Simulation summary

With rev-vdW-DF2 on r2SCAN+rVV10 geometries, we obtain for one Fe atom on free-standing monolayer 1T-ZrS2 with one S vacancy in the upper face (remark: not checked against measurements) an energy barrier for penetration through the sheet from above, measured from the landing site of 1.15 eV and an energy barrier for penetration through the sheet from below, measured from the landing site of 1.99 eV.
With RPBE on r2SCAN+rVV10 geometries, we obtain for one sodium adatom on unsupported graphene with a 555–777 reconstructed divacancy (remark: not checked against measurements) an out-of-plane migration barrier through the layer from the landing site of 9.54 eV.
With r2SCAN+rVV10, we obtain for single Re atom on freestanding monolayer h-BN with a divacancy (remark: not checked against measurements; assumes that the spin changes freely; leaving the opening costs more) an out-of-plane migration barrier through the layer from the landing site of 0.90 eV.
With HSE06+rVV10 on r2SCAN+rVV10 geometries, we obtain for one Al atom on free-standing monolayer 1H-WS2 with two neighbouring S vacancies in the upper face (remark: not checked against measurements; assumes that the spin changes freely) an energy barrier for penetration through the sheet from above, measured from the landing site of 3.32 eV and an energy barrier for penetration through the sheet from below, measured from the landing site of 2.66 eV.
Calculations on one Ag atom on free-standing monolayer 1T-TiS2 with one S vacancy in the upper face with HSE06+rVV10 on r2SCAN+rVV10 geometries (remark: not checked against measurements; assumes that the spin changes freely) yield an energy barrier for penetration through the sheet from above, measured from the landing site of 1.95 eV and an energy barrier for penetration through the sheet from below, measured from the landing site of 2.00 eV.
Calculations on single magnesium adatom on suspended monolayer WSe2 (1H polytype) without defects with r2SCAN+rVV10 (remark: not checked against measurements) yield an out-of-plane migration barrier through the layer from the landing site of 3.72 eV.
With HSE06+rVV10 on r2SCAN+rVV10 geometries, we obtain for one Au adatom on free-standing monolayer h-BN with a four-atom hole (one N and its three neighbours) whose 6 rim atoms are replaced by O (remark: not checked against measurements) an out-of-plane migration barrier through the layer from the landing site of 1.15 eV.
With r2SCAN+rVV10, we obtain for lone Cr atom on a substrate-free pristine 1T-HfSe2 single layer (remark: not checked against measurements; may not be converged) an out-of-plane migration barrier through the layer from the landing site of 2.76 eV.
With HSE06+rVV10 on r2SCAN+rVV10 geometries, we obtain for one Pb atom on free-standing pristine monolayer 1T-HfS2 (remark: not checked against measurements; may not be converged; assumes that the spin changes freely) an out-of-plane migration barrier through the layer from the landing site of 4.82 eV.
Calculations on an isolated Ru atom on suspended defect-free single-layer 2H-WSe2, strained 4% biaxially in tension with rev-vdW-DF2 on r2SCAN+rVV10 geometries (remark: not checked against measurements; a trap on the path costs more to leave) yield an out-of-plane migration barrier through the layer from the landing site of 0.26 eV.
Calculations on single Na atom on suspended single-layer 1H-MoS2 with one V_S in the top face with RPBE on r2SCAN+rVV10 geometries (remark: not checked against measurements) yield an energy barrier for penetration through the sheet from above, measured from the landing site of 7.69 eV and an energy barrier for penetration through the sheet from below, measured from the landing site of 7.35 eV.
Calculations on one Ir atom on free-standing graphene with a four-atom vacancy (one C plus its three nearest neighbours removed) whose 6 rim atoms each carry one H with rev-vdW-DF2 on r2SCAN+rVV10 geometries (remark: not checked against measurements; a trap on the path costs more to leave; leaving the opening costs more) yield an out-of-plane migration barrier through the layer from the landing site of 1.27 eV.
With HSE06+rVV10 on r2SCAN+rVV10 geometries, we obtain for single Au atom on free-standing monolayer 1H-WSe2 with one Se of the top layer substituted by O (remark: not checked against measurements) an energy barrier for penetration through the sheet from above, measured from the landing site of 3.88 eV and an energy barrier for penetration through the sheet from below, measured from the landing site of 3.88 eV.
Calculations on one Au atom on free-standing monolayer 1H-MoS2 with a vacancy of one Mo and three of its S neighbours (cut from the upper face) with RPBE on r2SCAN+rVV10 geometries (remark: not checked against measurements; a trap on the path costs more to leave; from below, a trap on the path costs more to leave; leaving the opening costs more) yield an energy barrier for penetration through the sheet from above, measured from the landing site of 0.36 eV and an energy barrier for penetration through the sheet from below, measured from the landing site of 0.25 eV.
With r2SCAN+rVV10, we obtain for single Ni atom on freestanding single-vacancy (SV) graphene, one C atom removed (remark: not checked against measurements; leaving the opening costs more) an out-of-plane migration barrier through the layer from the landing site of 1.96 eV.
Calculations on one Mn atom on free-standing graphene with a six-atom hole (one ring) whose 6 rim atoms are replaced by N with r2SCAN+rVV10 (remark: not checked against measurements; the atom falls into the opening, which then holds it; leaving the opening costs more) yield an out-of-plane migration barrier through the layer from the landing site of 0.00 eV.